First-principles data

## clean Si(100)-p(2×2) (buckled dimers) + 5.1 HCl/nm², recoil ejection of SiHCl from the surface, COM kick to SiHCl along the outward normal, E_recoil = 6.046 eV, 2 Si-Si bonds to slab, group's Si at depth 1.93 Å from topmost atom, A_cell = 1.18 nm², T = 0 K, one run
r²SCAN molecular dynamics results
magnetic moment within the SiHCl's atomic spheres (at 291.97 fs): 0.00 μB